DFT results

According to r2SCAN, wurtzite ZnO doped with Mg (50% of all cation sites), with the dopants restricted to alternating c-planes (relaxed lattice, Zn24Mg24O48 simulation cell) (remark: not checked against measurements) has a cell length a of 3.261 Å and a c-axis lattice parameter of 5.130 Å.
According to LDA, perovskite CaTiO3 with 1 Sc for Ti and 1 F for O in 8 formula units (lowest arrangement found, stress-free, space group P1, pseudocubic axes a ≤ b ≤ c) (remark: not checked against measurements) has an a-axis length of 3.773 Å, a unit cell parameter b of 3.788 Å, a c-axis lattice constant of 3.798 Å, a cell volume per formula unit of 54.27 Å^3, an average bond angle at the anions bridging octahedra of 151.6 deg and a maximum deviation from 90° of the angles between lattice vectors of 1.5 deg.
According to r2SCAN+rVV10, (In, La)-codoped w-AlN with In on 4.17% and La on 4.17% of cation sites (no applied stress, one SQS realization with cell contents Al44In2La2N48) (remark: not checked against measurements) has a cell length a of 3.158 Å and a c-axis lattice parameter of 5.059 Å.
According to r2SCAN+rVV10, Sr-site-substituted SrTiO3 in the perovskite structure (4 Ba per 8 f.u.) (one quasi-random cell, (001) film clamped to the lattice of SrVO3, space group P42mc, pseudocubic axes a ≤ b) (remark: not checked against measurements; for one orientation of the dopants) has an a-axis length of 3.818 Å, a unit cell parameter b of 3.818 Å, a c-axis lattice constant of 4.192 Å, a cell volume per formula unit of 61.12 Å^3 and an average bond angle at the anions bridging octahedra of 168.6 deg.